DFT results

When the Si-O bond-breaking step for hydrogen silsesquioxane (cluster model SiH(OSiH3)2-OSiH3) reacting with HF in water (3 additional explicit H₂O, etchant at 1 mol L⁻¹, associative reaction path) is calculated with ωB97M-V/SMD//B3LYP-D4 (remark: this method missed its lab check), the Gibbs energy of the reactant complex relative to the separated reactants (25 °C) is 39.6 kJ/mol, the Gibbs energy of the first transition state relative to the separated reactants (Si-F forms and H transfer, 25 °C) is 59.9 kJ/mol, the Gibbs energy of the first intermediate relative to the separated reactants (adduct, 25 °C) is 51.6 kJ/mol, the Gibbs energy of the second intermediate relative to the separated reactants (adduct, 25 °C) is 45.3 kJ/mol, the Gibbs energy of the third transition state relative to the separated reactants (Si-O breaks, 25 °C) is 46.3 kJ/mol and the Gibbs energy of the product complex relative to the separated reactants (25 °C) is 26.1 kJ/mol.

We ran DLPNO-CCSD(T)/CBS//B3LYP-D4 plus ωB97M-V/SMD solvation on the aqueous cleavage of the Si-H bond of Si(SiH3)3-H (a cluster model of silicon) by HF with HCl (1 M pre-complexed etchant, +3 explicit H2O, direct reaction, no adduct formed) (remark: this method missed its lab check) and found that its Gibbs energy of the reactant complex relative to the separated reactants (25 °C) is 32.1 kJ/mol, its Gibbs energy of the transition state relative to the separated reactants (Si-F forms, Si-H breaks and 2 H transfers, 25 °C) is 102.8 kJ/mol and its Gibbs energy of the product complex relative to the separated reactants (25 °C) is -37.4 kJ/mol.

When Si–Si bond cleavage by aqueous OH⁻ at the (111)-like SiH-Si corner site of the H-terminated Si10 cage cluster (3 additional explicit water molecules, 1 M etchant, direct pathway without adduct formation) is calculated with ωB97M-V/SMD//B3LYP-D4 (remark: this method missed its lab check), the Gibbs energy of the reactant complex relative to the separated reactants (25 °C) is 28.7 kJ/mol, the Gibbs energy of the first transition state relative to the separated reactants (Si-O forms, Si-Si breaks and H transfer, 25 °C) is 67.3 kJ/mol, the Gibbs energy of the intermediate relative to the separated reactants (with the bond broken and a new group on the center, 25 °C) is 24.5 kJ/mol, the Gibbs energy of the second transition state relative to the separated reactants (H transfer, 25 °C) is 53.7 kJ/mol and the Gibbs energy of the product complex relative to the separated reactants (25 °C) is -50.0 kJ/mol.

When the aqueous cleavage of the Ge-Si bond of Ge(GeH3)(SiH3)(OH)-SiH3 (a cluster model of SiGe) by HF (3 further explicit waters, etchant at 1 mol/L, direct path with no adduct) is calculated with ωB97M-V/SMD//B3LYP-D4 (remark: this method missed its lab check), the Gibbs energy of the reactant complex relative to the separated reactants (25 °C) is 17.9 kJ/mol, the Gibbs energy of the transition state relative to the separated reactants (Ge-F forms, Ge-Si breaks and 2 H transfers, 25 °C) is 154.1 kJ/mol and the Gibbs energy of the product complex relative to the separated reactants (25 °C) is -10.8 kJ/mol.